| compound | space group | method | result |
|---|---|---|---|
| V2Ni5Rh2 | P-1 | r²SCAN | shortest Ni–Ni bond length 2.43 Å; V–Rh nearest-neighbor distance 2.46 Å; V–Ni nearest-neighbor distance 2.47 Å |
| Ba₃CaGa₄ | C2/m | r²SCAN | shortest Ga–Ga bond length 2.51 Å; Ca–Ga nearest-neighbor distance 2.97 Å; Ba–Ga nearest-neighbor distance 3.50 Å |
| Zr₂NiIr | Pmn2₁ | r²SCAN | Zr–Ni nearest-neighbor distance 2.63 Å; Ni–Ir nearest-neighbor distance 2.72 Å; Zr–Ir nearest-neighbor distance 2.72 Å |
| Y₄Ni₃FeO₁₂ | P1̄ | r2SCAN+U | Fe–O nearest-neighbor distance 1.92 Å; Ni–O nearest-neighbor distance 1.93 Å; Y–O nearest-neighbor distance 2.24 Å |
| Cu₂Co₃Mn₃O₁₆ | Cm | r2SCAN+U | Co–O nearest-neighbor distance 1.81 Å; Mn–O nearest-neighbor distance 1.86 Å; Cu–O nearest-neighbor distance 1.87 Å |
| NaLaPd2In4 | Amm2 | r²SCAN | Pd–In nearest-neighbor distance 2.73 Å; Na–Pd nearest-neighbor distance 2.87 Å; La–Pd nearest-neighbor distance 2.89 Å |
| CsPa₂S₅ | Immm | r2SCAN+rVV10 | Pa–S nearest-neighbor distance 2.65 Å; Cs–S nearest-neighbor distance 3.46 Å |
| Mg₃PtIn₃Ge₂ | P6̄2m | r²SCAN | In–Ge nearest-neighbor distance 2.72 Å; Pt–In nearest-neighbor distance 2.77 Å; Mg–Pt nearest-neighbor distance 2.79 Å |
| LaY3Te4 | Cmmm | r2SCAN+rVV10 | Y–Te nearest-neighbor distance 3.04 Å; La–Te nearest-neighbor distance 3.18 Å |
| Sc₂Ni₆Ga | C2/m | r²SCAN | Ni–Ga nearest-neighbor distance 2.31 Å; shortest Ni–Ni bond length 2.37 Å; Sc–Ni nearest-neighbor distance 2.66 Å |
| GdCl₃·6H₂O | P2/c | r2SCAN+rVV10 | O–H nearest-neighbor distance 0.97 Å; H–Cl nearest-neighbor distance 2.12 Å; Gd–O nearest-neighbor distance 2.37 Å |
| KFeInF₆ | C2/c | r2SCAN+U | Fe–F nearest-neighbor distance 2.07 Å; In–F nearest-neighbor distance 2.08 Å; K–F nearest-neighbor distance 2.67 Å |
| SrAuZn₁₁ | C2/m | r²SCAN | shortest Zn–Zn bond length 2.57 Å; Au–Zn nearest-neighbor distance 2.59 Å; Sr–Zn nearest-neighbor distance 3.24 Å |
| NaTlPdF₆ | P4₂nm | r²SCAN | Pd–F nearest-neighbor distance 2.16 Å; Tl–F nearest-neighbor distance 2.18 Å; Na–F nearest-neighbor distance 2.24 Å |
| K3NpO4(O2)2 | P21/c | r²SCAN | shortest O–O bond length 1.33 Å; Np–O nearest-neighbor distance 1.88 Å; K–O nearest-neighbor distance 2.67 Å |
| C₅H₁₀Br₂O₂ | P2₁/c | r2SCAN+rVV10 | H–O nearest-neighbor distance 0.98 Å; C–H nearest-neighbor distance 1.09 Å; C–O nearest-neighbor distance 1.42 Å; C–Br nearest-neighbor distance 1.97 Å |
| FePd4Ag2 | R-3m | r²SCAN | Fe–Pd nearest-neighbor distance 2.61 Å; shortest Ag–Ag bond length 2.79 Å; shortest Pd–Pd bond length 2.79 Å |
| CaMgMnCl₆ | P4₂nm | r2SCAN+U | Mg–Cl nearest-neighbor distance 2.51 Å; Mn–Cl nearest-neighbor distance 2.55 Å; Ca–Cl nearest-neighbor distance 2.71 Å |
| CsCo(SO4)2 | P-1 | r2SCAN+U | S–O nearest-neighbor distance 1.45 Å; Co–O nearest-neighbor distance 1.92 Å; Cs–O nearest-neighbor distance 3.09 Å |
| SrPb₄S₅ | Immm | r2SCAN+rVV10 | Pb–S nearest-neighbor distance 2.97 Å; Sr–S nearest-neighbor distance 2.98 Å |
| Mn₃NiAl₄ | P4/mmm | r²SCAN | Ni–Al nearest-neighbor distance 2.48 Å; Mn–Al nearest-neighbor distance 2.65 Å |
| C2H8N2O3Pt | P212121 | r2SCAN+rVV10 | N–H nearest-neighbor distance 1.02 Å; H–C nearest-neighbor distance 1.10 Å; C–O nearest-neighbor distance 1.24 Å; Pt–O nearest-neighbor distance 2.02 Å |
| ZrNi₅P | P4/mmm | r²SCAN | Ni–P nearest-neighbor distance 2.25 Å; Zr–Ni nearest-neighbor distance 2.60 Å |
| LiFeHP₂O₇ | P1̄ | r2SCAN+U | H–O nearest-neighbor distance 1.02 Å; P–O nearest-neighbor distance 1.50 Å; Li–O nearest-neighbor distance 1.96 Å; Fe–O nearest-neighbor distance 2.00 Å |